First-principles data

Within PET-MAD-S 1.6 (machine-learned potential), In2AlGaSe4 [P1] ((001)-plane biaxial strain: +0.8%) is found to have an energy relative to the unstrained cell of 2.099 meV/atom and a mean in-plane stress, positive in tension of 0.495 GPa.

Within PET-OMAD-S (machine-learned potential), Sr2Mg2SiGe [P4mm] (-1.5% uniaxial strain along [110]) is found to have an energy relative to the unstrained cell of 1.377 meV/atom and a uniaxial stress, positive in tension of -1.197 GPa.

Within PET-MAD-S 1.6 (machine-learned potential), LaLuCu2O2Se2 [P4mm] (-0.8% uniaxial strain parallel to [100]) is found to have an energy relative to the unstrained cell of 0.415 meV/atom and a uniaxial stress, positive in tension of -1.019 GPa.

tellurium [P3_121] (sheared by +1.5% between the [0001] and [1-100] axes) was studied in DFT-LDA (remark: doubtful: it relaxed to a cell whose proportions differ from the given one's by over 8%), where its energy relative to the unstrained cell equals 1.126 meV/atom and its shear stress equals 0.770 GPa.

Within r²SCAN+D3(BJ), ordered InSe0.75S0.25 [R3m] (+0.5% uniaxial strain parallel to [11-20]) is found to have an energy relative to the unstrained cell of 0.138 meV/atom and a uniaxial stress, positive in tension of 0.300 GPa.

AgGa3As2Se2 [P-4m2] ((110) in-plane biaxial strain of +2.4%, no out-of-plane cell relaxation) was studied in DFT-LDA, where its energy relative to the unstrained cell equals 11.92 meV/atom and its mean in-plane stress, positive in tension equals 3.277 GPa.

Ga5Al2SbAs6 [R3m] (+1% uniaxial strain parallel to [11-20]) was studied in GGA-PBEsol, where its energy relative to the unstrained cell equals 0.647 meV/atom and its uniaxial stress, positive in tension equals 0.934 GPa.

NaAg3ZrSe4 [P-43m] ((111)-plane biaxial strain: +1%) was studied in GGA-PBEsol, where its energy relative to the unstrained cell equals 0.555 meV/atom and its mean in-plane stress, positive in tension equals 0.334 GPa.

Within r²SCAN, Mg2LaHgP3 [P6_3/mmc] (uniaxial strain ∥ [11-20]: +2.4%, transverse dimensions constant) is found to have an energy relative to the unstrained cell of 4.981 meV/atom and a uniaxial stress, positive in tension of 2.820 GPa.

Within DFT-LDA, lead(IV) sulfide [I4/mcm] (+3.6% uniaxial strain parallel to [100]) is found to have an energy relative to the unstrained cell of 3.898 meV/atom and a uniaxial stress, positive in tension of 1.611 GPa.

Within DFT-LDA, tin monoxide [Pmn2_1] (sheared by +0.75% between the [100] and [010] axes) is found to have an energy relative to the unstrained cell of 0.022 meV/atom and a shear stress of 0.054 GPa.

Within rigid-ion Morse (force field), rhombohedral BTO [R3m] (-1.6% uniaxial strain parallel to [1-100]) (remark: doubtful) is found to have an energy relative to the unstrained cell of 2.606 meV/atom and a uniaxial stress, positive in tension of -4.022 GPa.